Formula, Symmetry, Theory, Effective mass of electrons [m0]
KAuCdS2, "P2/c, #13", GGA-PBEsol, 0.40